Calculated properties

Within DFT-r2SCAN, Al2SnO4 [Ama2] (at 600 K) is found to have a 3rd-order/2nd-order force ratio in percent for thermal displacements with classical statistics of 22, a Γ_4ph as a percentage of Γ_total for heat-carrying phonons of 23 and a coherence contribution to lattice thermal conductivity in percent of 19.
Within HSE06 with spin–orbit coupling, positive charge carriers (holes) in CuAgLa₂O₂S₂ [P4̄m2] is found to have a thermopower S with 1e+18 carriers/cm³ at 300 K of 565 μV K⁻¹, a thermopower S with 1e+19 carriers/cm³ at 300 K of 369 μV K⁻¹, a thermopower S with 1e+20 carriers/cm³ at 300 K of 185 μV K⁻¹ and a thermopower S with 1e+21 carriers/cm³ at 300 K of 60 μV K⁻¹.